With r²SCAN, we obtain for a Si dangling bond (backed by three O) near the interface of SiO2 on Si(110) (4.3 Å into the amorphous SiO2 from interface 2, total charge 0, reaction: Si-H + HCl → Si-Cl + H2) (remark: one path at one site in one model; the reactants have a lower arrangement; not checked against measurements) a relative energy of the initial configuration (zero: neutral passivated defect alone + gaseous HCl) of 0.98 eV.
Calculations on Nb incorporated on the Al sublattice (Nb$_\text{Al}$) in Al1 In1 P2 (space group P$\bar{4}$m2) with DD-RSH-CAM yield a zero-phonon energy for electron capture at a centre of charge +1 of 1.55 eV, a reorganisation energy λ for electron capture by a centre of charge +1 of 0.16 eV, an average phonon energy ⟨ħω⟩ for electron trapping at a defect of charge +1 of 39 meV, a lower bound on the Huang–Rhys factor S for electron capture in charge state +1 of 4.2, a classical activation energy for non-radiative electron capture by a centre of charge +1 of 2.93 eV and an emission maximum assuming radiative electron capture by a center of charge +1 of 1.38 eV.